Simulation summary

Task: estimate the DFT-PBE result for Bi1 Na1 O8 Ti4 (R3m).
Answer: a-axis lattice constant 5.987 Å, lattice parameter c 16.59 Å, ρ 5.335 g cm⁻³ and mean nearest-neighbour (NN) spacing 2.012 Å